Computed values

At the DFT-r2SCAN level, GaLiRb2F6 (R-3m, no. 166) shows a nearest neighbours (Ga–F) of 1.89 Å, a nearest neighbours (Li–F) of 2.02 Å and a nearest neighbours (Rb–F) of 2.86 Å.
At the r2SCAN+U level, Fe2YBaO5 (Pmma, no. 51) shows a nearest neighbours (Fe–O) of 1.89 Å, a nearest neighbours (Y–O) of 2.39 Å and a nearest neighbours (Ba–O) of 2.79 Å.
At the DFT-r2SCAN level, Zr2BaO5 (C2/m, no. 12) shows a nearest neighbours (Zr–O) of 1.94 Å and a nearest neighbours (Ba–O) of 2.67 Å.
At the DFT-r2SCAN level, AgNO3 (R3m, no. 160) shows a nearest neighbours (N–O) of 1.25 Å and a nearest neighbours (Ag–O) of 2.64 Å.